Computed values

When the (110) surface of orthorhombic K2S3 (potassium trisulfide) in Cmc2_1, #36 is calculated with r²SCAN+rVV10, the ionization energy is 4.02 eV.
When the (10-14) surface of KYO2 in R-3m is calculated with DFT (r2SCAN), the ionization energy is 4.08 eV.
We ran DFT (r2SCAN) on the (001) surface of orthorhombic magnesium metasilicate perovskite and found that its ionization energy is 6.82 eV.
We ran r²SCAN+rVV10 on the (001) surface of monoclinic Sn2SeS in P2_1/m, #11 and found that its ionization energy is 4.55 eV.
We ran r²SCAN+rVV10 on the (10-11) surface of trigonal Mg2BaP2 in P-3m1, #164 and found that its ionization energy is 3.80 eV.
We ran r²SCAN+rVV10 on the (112) surface of tetragonal Cd2TeS in P-4m2, #115 and found that its ionization energy is 5.76 eV.
We ran r²SCAN+rVV10 on the (221) surface of CsCl-type calcium oxide and found that its ionization energy is 4.07 eV.
When the (11-20) surface of rhombohedral AlZnSbTe in R3m, #160 is calculated with r²SCAN+rVV10, the ionization energy is 5.24 eV.
We ran DFT (r2SCAN) on the (3-2-12) surface of rhombohedral Sr6CdZrB6O18 in R-3, #148 and found that its ionization energy is 5.90 eV.
When the (0001) surface of trigonal Ga2Mg2Te5 in P-3m1, #164 is calculated with DFT (r2SCAN), the ionization energy is 4.75 eV.
When the (11-2) surface of monoclinic GaMgF5 in C2/c, #15 is calculated with DFT (r2SCAN), the ionization energy is 9.27 eV.
When the (001) surface of CdSb-type zinc monoantimonide is calculated with DFT (r2SCAN), the ionization energy is 4.67 eV.
We ran DFT (r2SCAN) on the (10-10) surface of stillwellite-type barium borophosphate and found that its ionization energy is 6.71 eV.
When the (001) surface of tetragonal Al3CuAs2Te2 in P-4m2, #115 is calculated with DFT (r2SCAN), the ionization energy is 5.61 eV.
We ran DFT (r2SCAN) on the (01-11) surface of trigonal Sr2SF2 in P-3m1, #164 and found that its ionization energy is 4.79 eV.
When the (100) surface of sulvanite NbCu3Te4 in P-43m, #215 is calculated with DFT (r2SCAN), the ionization energy is 4.55 eV.
We ran r²SCAN+rVV10 on the (100) surface of tetragonal Sb2OTe2 in P4/nmm, #129 and found that its ionization energy is 4.83 eV.
When the (100) surface of triclinic MoNdO4Br in P-1, #2 is calculated with DFT (r2SCAN) (remark: 4f levels left out), the ionization energy is 7.95 eV.
We ran DFT (r2SCAN) on the (100) surface of monoclinic Sr2P2S6 in P2_1/c, #14 and found that its ionization energy is 6.12 eV.
We ran r²SCAN+rVV10 on the (0001) surface of TlLaSe2 in R-3m and found that its ionization energy is 4.62 eV.
We ran r²SCAN+rVV10 on the (010) surface of OsSbSe in P21/c and found that its ionization energy is 4.96 eV.
We ran DFT (r2SCAN) on the (001) surface of tetragonal Hf2Y2O5S2 in I4/mmm, #139 and found that its ionization energy is 6.93 eV.
When the (100) surface of monoclinic HgLu2O4 in C2/m, #12 is calculated with DFT (r2SCAN), the ionization energy is 6.42 eV.
When the (10-1) surface of monoclinic MoCu2O5 in C2/m, #12 is calculated with DFT (r2SCAN), the ionization energy is 6.65 eV.